Calculated properties

LiPd<sub>2</sub>Sb in Fm-3m | GGA-PBE | elastic stiffness c44 52.85 GPa | Poisson's ratio (Voigt–Reuss–Hill average) 0.376
YSi<sub>2</sub>TaO<sub>8</sub> in I-4m2 | GGA-PBEsol | electron band mass 1.85 mₑ
TaMo<sub>2</sub>C<sub>3</sub> in P-6m2 | GGA-PBE | volume 10.8 Å^3/atom
Pb<sub>4</sub>FeTaO<sub>8</sub> in Cmmm | r²SCAN | largest on-site spin moment 4.109 μ_B
ZrAgGe in I4/mmm, +1% uniaxial strain along [110], other dimensions held | GGA-PBEsol | density of electronic states g(E) within roughly 0.2 eV on either side of the Fermi level 0.289 states/eV per atom | total energy per atom referenced to zero strain 1.441 meV/atom | uniaxial tensile stress (negative in compression) 2.795 GPa
TaNbC<sub>2</sub> in P-6m2 | GGA-PBE | density of electronic states g(E) within roughly 0.2 eV on either side of the Fermi level 0.396 states/eV per atom | average Fermi velocity 4.396 10⁵ m/s
La2TiCo16 in R3m | GGA-PBE | theoretical band gap on the k-point mesh, which may exceed the true gap (0 if below 0.1 eV) 0.00 eV
LiHgP in F-43m, +1% equibiaxial strain in (111) | DFT-LDA | minimum optical phonon frequency ω<sub>min</sub> at the Γ point (imaginary modes negative) 160.7 cm^-1